compound, system, method, remark, result
gaseous Ga(OEt)2⁺, cation of: diethoxogallium, ωB97M-V//ωB97X-D3(BJ), -, spin multiplicity of the ground state 1
gaseous ZnEt2(NH2Me), -, PBE0-D3(BJ), -, "Zn-C bond distance, center to ligand 1.970 angstrom; Zn-N bond distance, center to ligand 2.311 angstrom; IAO atomic charge at the Zn center 1.21 e; central-atom Zn charge from Bader charge analysis 0.85 e"
CH3CH(CH2)CH3* → CH3C(CH2)CH3* + H* on Al/Ni-terminated NiAl(110), -, optB88-vdW//rev-vdW-DF2, not checked against measurements, "reaction energy relative to isolated adsorbed species, without coadsorbate interactions -0.07 eV"
isolated neutral He–Y diatomic system, lowest unrestricted SCF solution located, scalar-relativistic r2SCAN, -, ⟨S**2⟩ at r = 0.3 Å 3.77; ⟨S**2⟩ at r = 0.35 Å 3.77; ⟨S**2⟩ at r = 0.4 Å 3.77; ⟨S**2⟩ at r = 0.45 Å 3.77; ⟨S**2⟩ at r = 0.5 Å 3.77; ⟨S**2⟩ at r = 0.6 Å 3.76